Computed values

| Compound | Space group | System | Theory | Remark | Result |
|---|---|---|---|---|---|
| 4H-SiC | P63mc | Ti-on-Si substitution adjacent to a vacancy on the C sublattice, 4H polytype, charge -1, spin 1/2, on the hexagonal site of C and the quasi-cubic site of Si, about Cs symmetry, nucleus: Ti with 3 C at 2.07 to 2.19 Å and 1 Si at 2.63 Å, part of the defect and with the most spin | PBEsol on HSE06 geometries | not checked against measurements | ⁴⁷Ti quadrupolar coupling constant -6.09 MHz |
| monoclinic ZrO2 | P21/c | Ti-on-Zr substitution, charge +1, spin 1/2, about C1 symmetry, nucleus: Ti with 7 O at 1.86 to 2.29 Å, part of the defect, 2.07 Å from the atom with the most spin | PBEsol on HSE06 geometries | not checked against measurements; a lower, rearranged state exists | ⁴⁷Ti quadrupolar coupling constant 16.3 MHz |
| rutile TiO2 | - | Al-on-Ti substitution adjacent to a vacancy on the O sublattice, charge 0, spin 1/2, about C1 symmetry, nucleus: Ti with 6 O at 1.99 to 2.08 Å, with the most spin | PBEsol on HSE06 geometries | not checked against measurements | ⁴⁷Ti quadrupolar coupling constant 13.9 MHz |
| Si | - | Ti at an interstitial site, charge +1, spin 3/2, about Td symmetry, nucleus: Ti with 10 Si at 2.47 to 2.77 Å, part of the defect and with the most spin | DD-PBE0 on HSE06 geometries | not checked against measurements | ⁴⁷Ti quadrupolar coupling constant 0.00 MHz |
| tetragonal SrTiO3 | I4/mcm | vacancy on the O sublattice adjacent to a vacancy on the Sr sublattice, charge +1, spin 1/2, on the O site with 4 Sr and 2 Ti at a mean 2.49 Å, about C1 symmetry, nucleus: Ti with 6 O at 1.80 to 2.30 Å, 2.3 Å from the atom with the most spin | r²SCAN on HSE06 geometries | this charge is never the stable one; some of the distortion may be the host's own | ⁴⁷Ti quadrupolar coupling constant 26.1 MHz; spin-up minus spin-down electron count in the atom's Voronoi cell -0.006 electrons |
| β-Si3N4 | P63/m | Ti at an interstitial site, charge 0, spin 1, about Ci symmetry, nucleus: Ti with 6 N at 2.44 to 2.46 Å and 6 Si at 2.71 to 2.81 Å, part of the defect and with the most spin | DD-PBE0 on HSE06 geometries | not checked against measurements; this charge is never the stable one | ⁴⁷Ti quadrupolar coupling constant 24.9 MHz |